Calculated properties

Crystal, Symmetry, Case, Functional, Remark, Isotropic ³³S hyperfine constant [MHz], Anisotropic ³³S hyperfine parameter b (A∥ = a + 2b) [MHz]
alpha-quartz silica, #154, "hafnium–sulfur defect pair (Hf_Si–S_O), charge +1, spin 1/2, about C1 symmetry, nucleus: S with 1 Si at 2.13 Å and 1 Hf at 2.74 Å, part of the defect and with the most spin", r2SCAN on HSE06 geometries, the isotropic part lacks core polarization, 50.8, 81.4
4H-silicon carbide, -, "pair made of a sulfur-for-carbon substitution and a vanadium-for-silicon substitution, 4H polytype, charge +1, spin 1, on the quasi-cubic site of C and the quasi-cubic site of Si, about C3v symmetry, nucleus: S with 3 Si at 2.18 Å and 1 V at 2.31 Å, part of the defect, 2.31 Å from the atom with the most spin", r2SCAN on HSE06 geometries, the isotropic part lacks core polarization, -9.67, -0.15